Cl-terminated Si(001)-2×1 (except at the reaction site), reaction SbH3(g) → SbH2* + H* (dissociative adsorption) at the two atoms of one dimer (bare Si and bare Si), 2.36 nm² cell
functional: transition-state theory on rev-vdW-DF2//r2SCAN+rVV10
remark: r2SCAN+rVV10 missed its lab check on barriers
common logarithm of the rate coefficient in s⁻¹ for reaction from the adsorbed state at T = 400 °C: 10.1
common logarithm of the rate coefficient in s⁻¹ for reaction from the adsorbed state at T = 600 °C: 10.7
common logarithm of the rate coefficient in s⁻¹ for reaction from the adsorbed state at T = 800 °C: 11.1
common logarithm of the rate coefficient in s⁻¹ for reaction from the adsorbed state at T = 1000 °C: 11.4

SiO₂(101) surface (α-cristobalite) bearing 4.9 OH/nm² as single silanols, reaction O-H* + Si2Cl6 → O-Si(SiCl3)Cl2* + HCl (first ligand exchange; SiCl3 = trichlorosilyl), 1.63 nm² cell
functional: transition-state theory on r2SCAN+rVV10
remark: this method missed its lab check on barriers
log10 of the rate coefficient in s⁻¹ for crossing the barrier out of the adsorbed state at 300 °C: 5.8
log10 of the rate coefficient in s⁻¹ for crossing the barrier out of the adsorbed state at 400 °C: 6.7